First-principles data

Task: estimate the r2SCAN+rVV10 result for triclinic C<sub>14</sub>H<sub>4</sub>S<sub>12</sub> (P-1, #2).
Answer: distance between the nearest carbon and hydrogen atoms 1.08 Å, NN C–C separation 1.33 Å and distance between the nearest carbon and sulfur atoms 1.74 Å

Task: estimate the r2SCAN+rVV10 result for rhombohedral C<sub>37</sub>H<sub>18</sub>Cl<sub>12</sub>O<sub>6</sub>P<sub>2</sub> (R3, #146).
Answer: distance between the nearest carbon and hydrogen atoms 1.08 Å, distance between the nearest carbon and oxygen atoms 1.34 Å, NN C–C separation 1.38 Å, distance between the nearest carbon and chlorine atoms 1.71 Å, distance between the nearest phosphorus and oxygen atoms 1.71 Å and distance between the nearest carbon and phosphorus atoms 1.79 Å

Q: What does r2SCAN+rVV10 give for tetragonal Tl<sub>2</sub>SnTe<sub>5</sub> (I4/mcm, #140)?
A: The distance between the nearest tin and tellurium atoms is 2.80 Å, the NN Te–Te separation is 3.01 Å and the distance between the nearest thallium and tellurium atoms is 3.52 Å.

Task: estimate the DFT (r2SCAN) result for trigonal Mg<sub>6</sub>PtAg<sub>2</sub> (P-3m1, #164).
Answer: distance between the nearest magnesium and platinum atoms 2.64 Å and distance between the nearest magnesium and silver atoms 2.76 Å

Task: estimate the DFT (r2SCAN) result for Sc4AsTe2S (P2/m).
Answer: distance between the nearest scandium and sulfur atoms 2.63 Å, distance between the nearest scandium and arsenic atoms 2.67 Å and distance between the nearest scandium and tellurium atoms 2.97 Å

Task: estimate the r2SCAN+rVV10 result for CuS6Br2 (P-1).
Answer: NN S–S separation 2.06 Å, distance between the nearest copper and sulfur atoms 2.32 Å and distance between the nearest copper and bromine atoms 2.43 Å

Task: estimate the DFT (r2SCAN) result for orthorhombic MgAgAl (Amm2, #38).
Answer: distance between the nearest silver and aluminum atoms 2.61 Å, NN Al–Al separation 2.61 Å and distance between the nearest magnesium and silver atoms 3.02 Å

Task: estimate the DFT (r2SCAN) result for SrHg2F8 (I422).
Answer: distance between the nearest mercury and fluorine atoms 2.06 Å and distance between the nearest strontium and fluorine atoms 2.50 Å

Q: What does DFT (r2SCAN) give for monoclinic Na<sub>3</sub>Ce<sub>2</sub>InS<sub>6</sub> (C2/m, #12)?
A: The distance between the nearest indium and sulfur atoms is 2.68 Å, the distance between the nearest cerium and sulfur atoms is 2.85 Å and the distance between the nearest sodium and sulfur atoms is 2.89 Å.

Task: estimate the r2SCAN+rVV10 result for RbAgCeBr6 (P-31c).
Answer: distance between the nearest cerium and bromine atoms 2.80 Å, distance between the nearest silver and bromine atoms 2.84 Å and distance between the nearest rubidium and bromine atoms 3.36 Å

Q: What does DFT (r2SCAN) give for tetragonal CeCoSb<sub>2</sub> (P4/nmm, #129)?
A: The distance between the nearest cobalt and antimony atoms is 2.56 Å, the NN Sb–Sb separation is 3.10 Å and the distance between the nearest cerium and cobalt atoms is 3.17 Å.

Task: estimate the r2SCAN+U result for cubic ScVF<sub>6</sub> (Fm-3m, #225).
Answer: distance between the nearest vanadium and fluorine atoms 1.94 Å and distance between the nearest scandium and fluorine atoms 2.01 Å

Task: estimate the DFT (r2SCAN) result for tetragonal CaRhAl<sub>5</sub> (P4/mmm, #123).
Answer: distance between the nearest rhodium and aluminum atoms 2.53 Å, NN Al–Al separation 2.68 Å and distance between the nearest calcium and aluminum atoms 3.00 Å

Q: What does r2SCAN+rVV10 give for monoclinic Rb<sub>2</sub>ThPaTe<sub>4</sub> (P2/m, #10)?
A: The distance between the nearest protactinium and tellurium atoms is 3.16 Å, the distance between the nearest thorium and tellurium atoms is 3.17 Å and the distance between the nearest rubidium and tellurium atoms is 3.58 Å.

Q: What does r2SCAN+rVV10 give for C3H3O3N3 (C2/c)?
A: The distance between the nearest hydrogen and nitrogen atoms is 1.02 Å and the distance between the nearest carbon and oxygen atoms is 1.22 Å.

Q: What does DFT (r2SCAN) give for orthorhombic ScHfCu<sub>2</sub>Al<sub>4</sub> (Amm2, #38)?
A: The distance between the nearest copper and aluminum atoms is 2.47 Å, the distance between the nearest scandium and copper atoms is 2.75 Å and the distance between the nearest hafnium and copper atoms is 2.76 Å.

Q: What does DFT (r2SCAN) give for tetragonal Sc<sub>3</sub>Co<sub>2</sub>Pt (P4/mmm, #123)?
A: The distance between the nearest scandium and cobalt atoms is 2.71 Å and the distance between the nearest scandium and platinum atoms is 2.82 Å.

Q: What does DFT (r2SCAN) give for MnPd2Ag (I4/mmm)?
A: The distance between the nearest manganese and palladium atoms is 2.76 Å and the distance between the nearest palladium and silver atoms is 2.76 Å.

Task: estimate the DFT (r2SCAN) result for cubic YMgAgCd (F-43m, #216).
Answer: distance between the nearest magnesium and silver atoms 3.06 Å, distance between the nearest magnesium and cadmium atoms 3.06 Å and distance between the nearest yttrium and silver atoms 3.06 Å

Task: estimate the DFT (r2SCAN) result for tetragonal CaRhGaGe<sub>2</sub> (I-4m2, #119).
Answer: distance between the nearest gallium and germanium atoms 2.52 Å, distance between the nearest rhodium and germanium atoms 2.52 Å and distance between the nearest calcium and germanium atoms 3.16 Å

Task: estimate the r2SCAN+rVV10 result for Ba2AuSnSe5 (Cmc21).
Answer: distance between the nearest gold and selenium atoms 2.46 Å, distance between the nearest tin and selenium atoms 2.64 Å and distance between the nearest barium and selenium atoms 3.22 Å

Task: estimate the DFT (r2SCAN) result for orthorhombic WFe<sub>3</sub> (Immm, #71).
Answer: NN Fe–Fe separation 2.50 Å and distance between the nearest tungsten and iron atoms 2.54 Å

Task: estimate the DFT (r2SCAN) result for monoclinic Ba<sub>2</sub>Pt<sub>6</sub>SnP (C2/m, #12).
Answer: distance between the nearest platinum and phosphorus atoms 2.34 Å, distance between the nearest platinum and tin atoms 2.67 Å and distance between the nearest barium and platinum atoms 3.20 Å

Q: What does DFT (r2SCAN) give for monoclinic Pb<sub>2</sub>Cu<sub>3</sub>B<sub>4</sub>O<sub>11</sub> (P2/c, #13)?
A: The distance between the nearest boron and oxygen atoms is 1.36 Å, the distance between the nearest copper and oxygen atoms is 1.89 Å and the distance between the nearest lead and oxygen atoms is 2.38 Å.